DFT results

- rhombohedral MgSeO3·6H2O in R3: HSE06 calculated minimum vertical gap between the valence and conduction bands 6.74 eV, calculated SOC-corrected band gap 6.64 eV